DFT results

We ran LDA on VGeSb [P4/nmm] (remark: doubtful: it includes the strain energy of another functional's geometry) and found that its ΔE_f is -0.24 eV per atom.